Computed values

Compound  Space group  Theory  Result
TaTiC  P3m1  RPBE  N(E) within ~0.2 eV of E$_{F}$ 1.002 states/eV per atom; ⟨v$_{F}$⟩ 2.598 10⁵ m/s
In$_{4}$Se$_{3}$S  P3m1  PBE+D3(BJ)  calculated band gap 0.4 eV